r2SCAN + Boltzmann transport predicts that monoclinic Ni3Sn4 (space group C2/m) (remark: this method missed its lab check) has a phonon-limited resistivity at 673 K (xx, along a) of 48.0 μΩ cm, a phonon-limited resistivity at 673 K (yy, along b) of 21.8 μΩ cm, a phonon-limited resistivity at 673 K (zz) of 39.6 μΩ cm, a phonon-limited resistivity at 673 K (xz) of 14.3 μΩ cm and a phonon-limited resistivity at 673 K (averaged over directions) of 30.7 μΩ cm.